Q: What does an optimally tuned hybrid (PBE-based) give for TlAgHgTeSe [Cmc2₁, orthorhombic]?
A: The tuned share of exact exchange at short range is 26.2 % and the spread of the Wannier function that it's tuned on is 3.75 Å².

Q: What does an optimally tuned hybrid (PBE-based) give for Ba3ZnON2 [P4/mmm]?
A: The tuned share of exact exchange at short range is 12.7 % and the spread of the Wannier function that it's tuned on is 2.56 Å².

Q: What does an optimally tuned hybrid (PBE-based) give for Li₄PbO₄ [P4̄3m, cubic]?
A: The tuned share of exact exchange at short range is 26.1 % and the spread of the Wannier function that it's tuned on is 3.00 Å².

Q: What does an optimally tuned hybrid (PBE-based) give for RbCaCl₃ [R3̄c, rhombohedral]?
A: The tuned share of exact exchange at short range is 50.1 % and the spread of the Wannier function that it's tuned on is 1.43 Å².

Task: estimate the an optimally tuned hybrid (PBE-based) result for Cs3RbPb4 [Pmn21].
Answer: tuned share of exact exchange at short range 24.9 % and spread of the Wannier function that it's tuned on 8.83 Å²

Q: What does an optimally tuned hybrid (PBE-based) give for LuAuS2 [R-3m]?
A: The tuned share of exact exchange at short range is 35.6 % and the spread of the Wannier function that it's tuned on is 1.15 Å².

Task: estimate the an optimally tuned hybrid (PBE-based) result for Ac₂O₂Te [I4/mmm, tetragonal].
Answer: tuned share of exact exchange at short range 34.9 % and spread of the Wannier function that it's tuned on 3.60 Å²

Task: estimate the an optimally tuned hybrid (PBE-based) result for chalcopyrite CuGaS₂.
Answer: tuned share of exact exchange at short range 25.2 % and spread of the Wannier function that it's tuned on 3.57 Å²

Task: estimate the an optimally tuned hybrid (PBE-based) result for KNbO3 [Amm2].
Answer: tuned share of exact exchange at short range 21.9 % and spread of the Wannier function that it's tuned on 1.24 Å²

Task: estimate the an optimally tuned hybrid (PBE-based) result for BaGa2GeSe6 [P1].
Answer: tuned share of exact exchange at short range 32.1 % and spread of the Wannier function that it's tuned on 2.70 Å²

Q: What does an optimally tuned hybrid (PBE-based) give for NaBiO₂ [C2/c, monoclinic]?
A: The tuned share of exact exchange at short range is 21.1 % and the spread of the Wannier function that it's tuned on is 1.05 Å².

Q: What does an optimally tuned hybrid (PBE-based) give for Cs₂SiP₂ [Ibam, orthorhombic]?
A: The tuned share of exact exchange at short range is 24.1 % and the spread of the Wannier function that it's tuned on is 3.66 Å².

Q: What does an optimally tuned hybrid (PBE-based) give for Cu2MoSe4 [I-42m]?
A: The tuned share of exact exchange at short range is 21.3 % and the spread of the Wannier function that it's tuned on is 2.88 Å².

Q: What does an optimally tuned hybrid (PBE-based) give for PbBiO₂F [P4/nmm, tetragonal]?
A: The tuned share of exact exchange at short range is 16.5 % and the spread of the Wannier function that it's tuned on is 1.56 Å².

Task: estimate the an optimally tuned hybrid (PBE-based) result for vacancy-ordered double perovskite Cs₂PdBr₆ [Fm3̄m, cubic].
Answer: tuned share of exact exchange at short range 35.9 % and spread of the Wannier function that it's tuned on 3.38 Å²

Q: What does an optimally tuned hybrid (PBE-based) give for K₄Hf₅O₁₂ [P3̄m1, trigonal]?
A: The tuned share of exact exchange at short range is 28.1 % and the spread of the Wannier function that it's tuned on is 1.17 Å².